Compound, Space group, Case, Theory, Calculated energy gap [eV]
intermetallic Ta2Ru, I4/mmm, "(001) face, 19.3 Å film", r2SCAN meta-GGA, 0.00